formula	case	theory	remark	Arrhenius activation energy at 250 °C, relative to the adsorbed state [eV]	common logarithm of the forward reaction rate coefficient (per second, from the adsorbed state) at 250 °C	common logarithm of the rate coefficient for the reverse process (per second) at 250 °C	lg of the reactive collision probability at the surface at 250 °C
(101)-oriented α-cristobalite SiO2 with surface Si–H species at an areal density of 4.9 nm⁻²	reaction Si-H* + BuSH → Si-SBu* + H2 (BuSH = butanethiol), 1.63 nm² periodic slab, gas held at 10 Pa	transition-state theory on optB88-vdW//r2SCAN+rVV10	r2SCAN+rVV10 missed its lab check on sticking probabilities	1.93	-6.9	-14.4	-19.3